First-principles data

[r²SCAN] amorphous InGaZnO₄ quenched at 3 K/ps, O atom (bonded to 1 In and 2 Zn; 2.99 Å from the defect) at interstitial H (charge -1; as H on metal; nearest metals Zn at 1.8 Å, In at 2.0 Å, In at 2.4 Å, Ga at 2.7 Å and Ga at 2.7 Å) (remark: not checked against measurements; a learned potential made the glass; usually not the lowest form at this charge; without the cell's charged background, about 0.2 eV higher per unit of positive charge; with the core hole its sign may differ): initial-state ΔBE(O 1s) vs. the O mean in the defect-free film = -0.44 eV, change in the atom's initial-state O 1s binding energy on introducing the defect = -0.17 eV